Simulation summary

Within r2SCAN, the neutral platinum vacancy in ZnPt2Rh (Cmmm, #65) (32-atom simulation cell, with respect to the elemental phases) is found to have an E_f of 1.92 eV.

Within PBEsol, Mo2WGe4Si2 (Fmm2, #42) is found to have an average volume per atom of 14.3 Å³ per atom.

A bromine-for-arsenic substitution in NaCl-type InAs (on 1 of 16 sublattice sites) was studied in HSE03 (remark: doubtful), where its mean density of states in a window of roughly ±0.4 eV centred on EF equals 0.440 states/eV per atom.

ordered FeSi1.5Ge2.5As1.5P2.5 (P1, #1) was studied in PET-OMat-S (machine-learned potential), where its transverse wave speed cT in a polycrystalline solid equals 3.734 km s⁻¹ and its elastic-constant Debye temperature TD equals 469.1 K.

Within HSE06, an antimony-for-silicon substitution in K3SiTe3 (C2/m, #12) (on 1 of 4 sublattice sites) is found to have a theoretical largest gap near EF of 1.212 eV and a theoretical HOMO-LUMO energy gap ΔEHL of 0.000 eV.

Within LDA, BiAuPdPt (F-43m, #216) (remark: doubtful) is found to have a mean density of states in a window of roughly ±0.4 eV centred on EF of 0.416 states/eV per atom.

Zn substituting for Ag in La5AgSn2 (I4/mmm) (1 in 4) was studied in r²SCAN+rVV10+SOC, where its mean density of states in a window of roughly ±0.4 eV centred on EF equals 1.000 states/eV per atom.

Within HSE06, a (110) slab of Al3ZnCo2 (P4/mmm, #123) (t_film = 4.0 Å) (remark: doubtful: it includes the strain energy of another functional's geometry) is found to have a surface energy per unit area of 1.31 J/m2.

Within LDA, CuAs2Se (P3m1, #156) is found to have a mean density of states in a window of roughly ±0.2 eV centred on EF of 0.410 states/eV per atom, a ⟨vF⟩ of 5.544 10⁵ m/s, a modulus of rigidity (Hill average) of 27.81 GPa, a modulus of elasticity (Hill average) of 72.82 GPa, a single-crystal elastic constant C11 of 106.7 GPa and a single-crystal elastic constant C12 of 43.71 GPa.

The neutral indium vacancy (site 2 of 5) in Ga2In5P4As3 (Cm, #8) (42-atom supercell) was studied in r2SCAN, where its average outward displacement of the defect's nearest neighbors equals -0.302 angstrom and its greatest distance moved by any host atom equals 0.360 angstrom.

Within r2SCAN, a (10-10) film of La3In2Ge (about 9 Å thick (on the ordered crystal's own axes), with Ga for the outermost In) is found to have a work function φ of 2.77 eV.

Within r2SCAN, ordered Hg0.5Zn0.5C2N2S2 (P1, #1) (remark: doubtful) is found to have a lattice constant a of 4.591 angstrom.

Within PBEsol, a titanium-for-hafnium substitution in In2Pt4HfSc (P-6m2, #187) (on 1 of 4 sublattice sites) is found to have a mean density of states in a window of roughly ±0.4 eV centred on EF of 0.530 states/eV per atom.

A (001) slab of GaBi3O6 (P2_1/c, #14) (t_film = 16.2 Å) was studied in SevenNet-l3i5 (machine-learned potential) (remark: doubtful: the cells may differ in a second way, such as a distortion that only some of them made, so their differences needn't come from the stated change), where its surface energy per unit area equals 0.65 J/m2.

A (100) slab of TlHF2 (I4/mcm, #140) (t_film = 5.9 Å) was studied in LDA, where its conduction band minimum below the vacuum level equals 3.76 eV.

Within v2-sregTM, a (11-20) slab of Pt2YMgSi2 (P-3m1, #164) (t_film = 8.4 Å) is found to have a work function φ of 4.31 eV.

Within PET-MAD-S 1.6 (machine-learned potential), a (100) slab of Sn3RhLa (I4mm, #107) (t_film = 7.1 Å) is found to have a surface energy per unit area of 0.86 J/m2.

AlCuSeTe (I2_12_12_1, #24) was studied in r2SCAN, where its modulus of rigidity (Hill average) equals 28.74 GPa, its modulus of elasticity (Hill average) equals 74.69 GPa, its Poisson's ratio (Voigt–Reuss–Hill average) equals 0.299, its longitudinal wave speed cL in a polycrystal equals 4.460 km s⁻¹, its transverse wave speed cT in a polycrystalline solid equals 2.386 km s⁻¹ and its elastic-constant Debye temperature TD equals 273.4 K.

A (100) slab of ordered In0.2Al0.8P0.2Sb0.8 (I-4, #82) (t_film = 14.4 Å) was studied in r2SCAN, where its conduction band minimum below the vacuum level equals 4.46 eV.

Within r²SCAN+SOC, CuPdSc2 (P4/mmm, #123) is found to have a mean density of states in a window of roughly ±0.2 eV centred on EF of 0.643 states/eV per atom and a ⟨vF⟩ of 5.389 10⁵ m/s.

A (100) slab of CoRhCaP2 (I-4m2, #119) (t_film = 5.8 Å) was studied in PBEsol, where its surface energy per unit area equals 1.46 J/m2.

A (100) slab of ordered Cd0.8Zn0.2Te (I-4, #82) (t_film = 20.2 Å) was studied in GAM (remark: doubtful: it includes the strain energy of another functional's geometry), where its surface energy per unit area equals 0.41 J/m2.

Within PET-OMat-S (machine-learned potential), Al2GaMn (I4/mmm, #139) is found to have a modulus of rigidity (Hill average) of 68.95 GPa, a modulus of elasticity (Hill average) of 170.4 GPa, a single-crystal elastic constant C11 of 206.7 GPa, a single-crystal elastic constant C12 of 91.22 GPa, a single-crystal elastic constant C13 of 36.93 GPa and a single-crystal elastic constant C33 of 226.7 GPa.

A (110) film of Cs2LiFeCl6 (about 14 Å thick) was studied in r2SCAN (remark: not the ground state), where its magnetic moment per atom equals 0.50 μB per atom.

A (11-20) slab of Cu2AgRu (P3m1, #156) (t_film = 8.0 Å) was studied in PBEsol, where its work function φ equals 4.42 eV.

Pt10AlTiP2 (I4/mmm, #139) was studied in mBEEF, where its average volume per atom equals 14.5 Å³ per atom.

Within HSE06, a (010) slab of Co6NbTi5 (Immm, #71) (t_film = 9.7 Å) is found to have a theoretical band-gap energy of 0.00 eV.

The (110) surface of Ba2CaFeO6 (Fm-3m) (5.8 Å film) was studied in r2SCAN, where its mean density of states in a window of roughly ±0.2 eV centred on EF equals 0.504 states/eV per atom, its near-EF spin polarization equals 12.72 % and its largest on-site spin moment equals 1.990 Bohr magnetons.

A 2D slab of ordered SnS0.5Se1.5 (R-3m, #166) (1-layer slab) was studied in MS-B86bl, where its conduction band minimum below the vacuum level equals 5.06 eV.

Neutral interstitial nitrogen in ZnIr3W2 (P4/mmm, #123) (24-atom simulation cell, with respect to the elemental phases) was studied in r2SCAN, where its E_f equals 0.91 eV.

Within HISS, a (010) slab of KAsF6 (C2/m, #12) (t_film = 7.7 Å) is found to have a theoretical smallest valence-to-conduction band gap at the same k-point of 9.732 eV.

Within AM05+SOC, the neutral germanium vacancy (site 4 of 6) in SnGe11 (P-4m2, #115) (Ge-rich case, periodic cell with 24 atoms) (remark: doubtful: it includes the strain energy of another functional's geometry) is found to have an E_f of 2.40 eV.